As in place of one Ti atom 5.1 Å below the Si/Ti-terminated TiSi(210) surface, axes b < c < a | r2SCAN+rVV10 on rescaled rev-vdW-DF2 geometries (remark: the same calculation in rev-vdW-DF2 missed its lab check on pure metals) | reaction energy of As-for-Ti substitution by AsH3 gas, with 3/2 H2(g) and solid Ti as by-products 3.66 eV
single Ir-for-Ti substitution 0.6 Å deep in the Si/Ti-terminated C54-TiSi2(131) slab, axis convention a < b < c | r2SCAN+rVV10 on rescaled rev-vdW-DF2 geometries (remark: the same calculation in rev-vdW-DF2 missed its lab check on pure metals) | substitution energy of Ir for Ti relative to bulk Ir and bulk Ti -0.27 eV | segregation energy ΔE_seg referenced to a like site 4.6 Å beneath the surface (negative values favour this site) -0.74 eV